Computed values

Calculations on the surface dissociation step CH3C(O)CHC(CH2)O* + * → CH2C(O)CHC(CH2)O* + H* on Al/Ru-terminated RuAl(110) with optB88-vdW//rev-vdW-DF2 (remark: the same calculation in rev-vdW-DF2 missed its lab check) yield an activation barrier from the adsorbed reactant of 0.53 eV.
With rev-vdW-DF2 on r²SCAN+rVV10 geometries, we obtain for the reaction Si-O + H2S → Si-SH + H-O of one molecule with one Si-O bond in amorphous Si28B6P4O75 (BPSG, 3 B : 2 P : 14 Si) (3 typical bonds, averaged) (remark: the same calculation in r2SCAN+rVV10 missed its lab check on reaction energies; the glass is a bond-switching model) a reaction energy (from the free gas and the empty glass, negative if favourable) of 1.38 eV.
Calculations on TiCp2 adsorbed on Si/Ti-terminated C54-TiSi2(131) (axes a < b < c) with optB88-vdW//rev-vdW-DF2 (remark: the same calculation in rev-vdW-DF2 missed its lab check; an adsorbate's ring lies on the surface, and has nearly left its metal) yield a formation energy (against Ti(s), CH4(g) and H2(g)) of 7.36 eV.
With r²SCAN, we obtain for ZnS in P63mc (wurtzite structure, in shear on (0001) along [1-100], other stresses relaxed) a strain energy (at 1.4% shear strain) of 0.3 meV/atom, a strain energy (at 3.5% shear strain) of 2.2 meV/atom, a strain energy (at 7% shear strain) of 8.8 meV/atom, a strain energy (at 10.5% shear strain) of 19.6 meV/atom, a strain energy (at 14% shear strain) of 34.4 meV/atom and a strain energy (at 17.5% shear strain) of 52.8 meV/atom.
Calculations on the gas-phase dissociation Y(NH2)(NEtMe)2 → Y(NEtMe)2 + NH2 with ωB97M-V//ωB97X-D3(BJ) (remark: not checked against measurements) yield a bond dissociation energy at 0 K of 4.26 eV.
Calculations on an In atom (bonded to 5 O; 3.16 Å from the defect) at interstitial H (charge -1; as H on metal; nearest metals Ga at 1.6 Å, Ga at 1.8 Å, Ga at 2.9 Å, Ga at 3.1 Å and In at 3.2 Å) in indium gallium oxide (amorphous, 1 In per 2 Ga) with LAK on r²SCAN geometries (remark: such values missed their lab check, which had only other elements; a learned potential made the glass; usually not the lowest form at this charge; includes a lasting rearrangement of the glass) yield a quadrupole coupling C_Q of ¹¹⁵In of -224 MHz.
With binary-encounter-Bethe (BEB) theory on G0W0 levels//ωB97X-D3(BJ), we obtain for gaseous SiPhF3 (name: trifluoro(phenyl)silane) (remark: not checked against measurements) an electron energy at the peak of the ionization cross section of 85 eV.
With r²SCAN, we obtain for Mo diffusion along the Σ13 (31-40)[0001] symmetric tilt grain boundary in hcp Ru (remark: this method missed its lab check) a migration barrier of the pair of substitutional Mo and a vacancy on Ru sites (along [0001]) of 1.59 eV, a migration barrier of the pair of substitutional Mo and a vacancy on Ru sites (along [5-720]) of 1.66 eV, a migration barrier of the Mo interstitial or interstitialcy (along [0001]) of 1.02 eV and a migration barrier of the Mo interstitial or interstitialcy (along [5-720]) of 2.15 eV.
Calculations on an Al atom (bonded to 6 O at 1.81 to 2.08 Å; 2.0 Å from the defect's centre; 3.4 Å into the amorphous Al2O3 from the interface) at an O dangling bond (backed by one Al) (charge -1; 1.7 Å into the amorphous Al2O3 from the interface) in a stack of a-Al2O3/ML-WSe2 with HSE06 ΔSCF on HSE06+D3(BJ) geometries (remark: atoms' shifts narrowly missed their lab check; one small model of the interface; includes a wider rearrangement of the stack; a bond of the stack has broken; the defect has rebonded away from its first site; the frozen core made Al's shifts 12% off in test molecules) yield a core-level Al 2p binding-energy shift (relative to the same atom without the defect) of -0.20 eV.
Calculations on a Zn atom (neighbours O at 1.94, 1.99 and 2.03 Å; H at 1.67 Å; nearest metal Zn at 2.69 Å; 1.67 Å from the defect) at an O vacancy with one H 2.1 Å away (charge -1; as H on metal; the missing O was bonded to 1 Ga and 3 Zn; the metals nearest to the vacant site are Ga at 1.5 Å, Zn at 1.7 Å, Zn at 1.8 Å, Zn at 2.0 Å and Zn at 3.3 Å) in amorphous 1:1:2 indium-gallium-zinc oxide with r²SCAN ΔSCF (remark: not checked against measurements; a learned potential made the glass; it may ionize in a larger cell; metals trap two of the electrons, and in HSE06 such forms are almost never as stable as charge +1; without the cell's charged background, about 0.2 eV higher per unit of positive charge) yield a core-level Zn 2p binding-energy shift (relative to its element's mean in the defect-free film) of -0.19 eV.
Calculations on the gas-phase ion-pair formation e⁻ + PCl2(hmds) → PCl2⁻ + hmds⁺ (rearranged) + e⁻ (hmds: bis(trimethylsilyl)amido) with B2GP-PLYP-D3(BJ)//ωB97X-D3(BJ) (remark: not checked against measurements) yield a thermochemical threshold energy at 0 K of 7.74 eV.
With GGA-PBEsol, we obtain for randomly placed Mo atoms on Ta sites in TaC in Fm-3m (12.0 per 100 lattice sites, or 24% of the Ta sites) a density of 13.2 g/cm³ and a volume change from the perfect crystal with as many sites (uncertain by 0.5 points or more) of -1.3 %.